Simulation summary

Compound  Space group  System  Method  Remark  Result
TiGeSiO<sub>6</sub>  P2  -2% uniaxial strain along [010]  DFT (r2SCAN)  -  ΔE vs. the undeformed cell 1.308 meV per atom; stress along the uniaxial loading direction (positive for tension) -1.234 GPa
WMoS<sub>3</sub>Te  P3m1  -1.5% biaxial strain in the (0001) plane  PBE+D3(BJ)  -  ΔE vs. the undeformed cell 7.357 meV per atom; average in-plane normal stress (+ tensile, − compressive) -4.095 GPa
ScInYGaN4  P2/m  -0.8% uniaxial strain along [100]  PET-MAD-S 1.6 (machine-learned potential)  -  ΔE vs. the undeformed cell 0.694 meV per atom; stress along the uniaxial loading direction (positive for tension) -2.271 GPa
ZnSnN<sub>2</sub>  R3m  +2.25% biaxial strain in the (11-20) plane  DFT (PBE)  -  ΔE vs. the undeformed cell 9.993 meV per atom; average in-plane normal stress (+ tensile, − compressive) 5.088 GPa
MoSeTe  -  free-standing 2D crystal, +2.4% biaxial strain in its plane  AM05  -  ΔE vs. the undeformed cell 14.05 meV per atom; average in-plane stress (tensile positive) 2.675 N/m
InGaO<sub>3</sub>  R3c  -3% biaxial strain in the (0001) plane  MACE-MPA-0 (machine-learned potential)  -  ΔE vs. the undeformed cell 24.36 meV per atom; average in-plane normal stress (+ tensile, − compressive) -11.74 GPa
TaSiC2  P3m1  +3% biaxial strain in the (0001) plane  MACE-MPA-0 (machine-learned potential)  -  ΔE vs. the undeformed cell 12.47 meV per atom; average in-plane normal stress (+ tensile, − compressive) 5.176 GPa
Ga4AlAs4Sb  Imm2  -3.6% uniaxial strain along [001]  DFT (PBEsol)  -  ΔE vs. the undeformed cell 6.638 meV per atom; stress along the uniaxial loading direction (positive for tension) -2.320 GPa
SiO2  C2/c  -2.25% biaxial strain in the (001) plane  DFT (PBE)  -  ΔE vs. the undeformed cell 3.900 meV per atom; average in-plane normal stress (+ tensile, − compressive) -1.618 GPa
LaYAl<sub>2</sub>O<sub>6</sub>  I-42m  -0.8% uniaxial strain along [100]  PET-OMat-S (machine-learned potential)  -  ΔE vs. the undeformed cell 0.591 meV per atom; stress along the uniaxial loading direction (positive for tension) -2.251 GPa
Cu<sub>2</sub>CdTiS<sub>4</sub>  I-42m  -2.25% biaxial strain in the (110) plane  DFT (PBE)  -  ΔE vs. the undeformed cell 6.598 meV per atom; average in-plane normal stress (+ tensile, − compressive) -2.123 GPa
ordered GeS<sub>0.5</sub>Se<sub>0.5</sub>  Pmn2<sub>1</sub>  +1.6% biaxial strain in the (010) plane  rev-vdW-DF2  -  ΔE vs. the undeformed cell 3.016 meV per atom; average in-plane normal stress (+ tensile, − compressive) 1.417 GPa
MnSe  R-3m  +2% biaxial strain in the (0001) plane  hybrid DFT (HSE06)  doubtful: it includes the strain energy of another functional's geometry  ΔE vs. the undeformed cell -0.579 meV per atom
vacancy-ordered double perovskite Cs<sub>2</sub>SnCl<sub>6</sub>  Fm-3m  -1.2% biaxial strain in the (001) plane  PET-OMat-S (machine-learned potential)  -  ΔE vs. the undeformed cell 0.456 meV per atom; average in-plane normal stress (+ tensile, − compressive) -0.178 GPa
Ir<sub>2</sub>Ni<sub>2</sub>SiGe<sub>3</sub>  Pm  +3% biaxial strain in the (001) plane  PET-OMAD-S (machine-learned potential)  -  ΔE vs. the undeformed cell 17.86 meV per atom; average in-plane normal stress (+ tensile, − compressive) 6.610 GPa
Sr<sub>2</sub>FeO<sub>3</sub>Cl  P4/nmm  -1.5% uniaxial strain along [110]  PET-OMat-S (machine-learned potential)  -  ΔE vs. the undeformed cell 1.869 meV per atom; stress along the uniaxial loading direction (positive for tension) -2.408 GPa